| Formula | Case | Method | Remark | Average F–Ga ICOHP of added F bonded to 1 Ga [eV] | ICOBI bond index of the F–Ga bonds, averaged over added F with Ga coordination number 1 |
|---|---|---|---|---|---|
| rearranged OH-terminated amorphous InGaZnO4 after adsorption of 5.2 HF/nm² | 1.16 nm² slab cell | r2SCAN+rVV10 | a rebuilt layer, which a real surface needn't reach; from a provisional projection; one patch of a glass that a learned potential made | -6.07 | 0.54 |